Simulation summary

L12 Pt3In in Pm-3m, uniaxial [110] strain of +1.6%, laterally clamped
functional: DFT-r2SCAN
computed energy gap: 0.0 eV
experiment: unstrained Pt3In (Cu3Au type, Pm-3m): band gap 0 eV (a metal, no gap)

hexagonal CuZnAs in P6_3mc
functional: DFT-PBEsol
computed energy gap: 0.0 eV

trigonal ordered Zn0.5Hg0.5S0.25Se0.75 in P3m1
functional: DFT-HSE06
computed energy gap: 0.9 eV

rhombohedral UCdO4 in R-3m, under biaxial strain of +4.5% in the (0001) plane
functional: DFT (LDA)
computed energy gap: 2.0 eV

cubic Au2CoSn in Fm-3m
functional: HSEsol
remark: not the ground state
computed energy gap: 0.0 eV

cubic BaNbS3 in Pm-3m, +1.5% equibiaxial strain in (001), other strain components zero
functional: HSE12s
computed energy gap: 0.0 eV

monoclinic ordered Mg0.5Zn0.5Te in Pm
functional: TPSSh
computed energy gap: 2.4 eV

tetragonal CaPdSi2Ge in I4mm, lattice fixed to that of CaPdGa2Ge
functional: DFT-HSE06
computed energy gap: 0.0 eV

orthorhombic Y4CoCuS2 in Amm2, +3% equibiaxial strain in (001), other strain components zero
functional: DFT-r2SCAN
computed energy gap: 0.0 eV

triclinic KPH in P1, uniaxial [100] strain of +1.5%
functional: GW (G₀W₀@r²SCAN)
computed energy gap: 3.8 eV

trigonal Zr2PdAuGa2 in P3m1, 50% unlike-species pairs, P3m1 ordering
functional: DFT-HSE06
computed energy gap: 0.0 eV

cubic MgZrF6
functional: DFT-HSE06
computed energy gap: 9.2 eV

orthorhombic BaSr2Cu4 in Immm
functional: HISS
computed energy gap: 0.0 eV

tetragonal RhSn2 in I4/mcm, under biaxial strain of +2% in the (110) plane
functional: DFT-HSE06
computed energy gap: 0.0 eV
experiment: unstrained RhSn2 (C16, I4/mcm): band gap 0 eV (a metal, no gap)

tetragonal GdRhP in I4_1md
functional: DFT-HSE06
computed energy gap: 0.0 eV

monoclinic InBN2 in C2/m
functional: HSE06@PBE
computed energy gap: 1.3 eV